Calculated properties

compound	symmetry	case	theory	remark	result
cubic elemental silicon	Fd-3m, no. 227	interstitial F at the full screw dislocation core, Burgers vector 1/2⟨110⟩, line along ⟨110⟩, core structure: glide set, reconstructed with a double period, one defect per 15.4 Å of line	HSE06 on r2SCAN geometries	the same calculation in r2SCAN missed its lab check	binding energy to the dislocation (positive if they attract, charge +1) 1.26 eV; binding energy to the dislocation (positive if they attract, charge -1) 1.29 eV
hexagonal carborundum	P63mc, no. 186	substitutional Ta on the Si site at the Si-core vacancy-type Frank partial, 4H polytype, b = 1/4[0001], ξ along ⟨11-20⟩, faulted (0001) plane, lowest-energy core among those searched, 12.3 Å line length per defect	DFT (r2SCAN)	this method missed its lab check in Si	binding energy to the dislocation (positive if they attract, Fermi level 0.57 eV above the valence band) 1.26 eV; binding energy to the dislocation (positive if they attract, Fermi level 1.74 eV above the valence band) 1.60 eV